First-principles data

* NiPd₂ (I4/mmm), [001] axis strained uniaxially by +1%: BLYP calculated Eg 0.00 eV
* Cd₄MgSe₄Te (Imm2): DFT-HSE06 effective mass of electrons 0.13 m0
* ordered AlP₀.₅As₀.₅ (P3m1), +2.4% (0001) biaxial strain, out-of-plane dimension fixed: GFN1-xTB (tight binding) lowest optical-branch frequency at the BZ center (negative for an imaginary mode) 72.52 cm^-1
* AlAs₄GaIn₄P₂ (Cm), under biaxial strain of -0.75% in the (001) plane: DFT-r2SCAN cell volume per atom 25.4 Å3/atom
* OSc₂Zr (Cmmm): SevenNet-0 (machine-learned potential) (remark: doubtful: it relaxed to a cell whose proportions differ from the given one's by over 8%) formation energy per atom -1.57 eV atom⁻¹
* GaRu₂Y₃ (P4/mmm): DFT-PBEsol crystal density 7.448 g/cm³, avg. NN distance rNN 2.924 Å, lattice parameter a 3.425 Å, cell parameter along the c axis 10.23 Å, mean distance d_avg of the 14 nearest atoms from the Ga site 3.211 Å
* CoNbNiSi₂ (I-4m2): DFT (LDA) net magnetic moment μ 0.00 Bohr magnetons per atom
* orthorhombic NiGe (Pnma), -0.8% biaxial strain in the (010) plane: DFT-HSE06 (remark: without LO-TO splitting) ω_max(Γ) 282 cm^-1
* Rb2TeO2F4 (I4/m): r2SCAN+D3(BJ) cell volume per atom 18.3 Å3/atom
* ordered AlAs₀.₂₅Sb₀.₇₅ (I-42m): PET-OMAD-S (machine-learned potential) formation energy per atom -0.19 eV atom⁻¹
* AuNiTaTi (P4mm): DFT-r2SCAN density of states within about 0.2 eV of the Fermi energy 0.467 states/eV per atom, mean carrier speed at the Fermi energy 4.574 10⁵ m/s, directionally averaged bare plasma frequency 4.299 eV, Drude ħω_p (ab-plane component) 4.733 eV, Drude plasma energy ħω_p along the c axis 3.261 eV, orientation-averaged ρλ product 13.06 10⁻¹⁶ Ω m²
* PbSi3Ge4 (R3m): PET-MAD-S 1.6 (machine-learned potential) GH 36.14 GPa, polycrystalline Young's modulus (Hill) 91.51 GPa, C11 115.7 GPa, C12 40.06 GPa, C13 35.94 GPa, C33 132.0 GPa